DFT results

monoclinic K₂PtSe₂ in C2/m was studied in MS-PBEl, where its volume equals 28.4 Å³ per atom. orthorhombic Zr₅CN₄ in Immm was studied in PET-OMAD-S (machine-learned potential) (remark: without LO-TO splitting), where its highest zone-center phonon equals 580 cm⁻¹.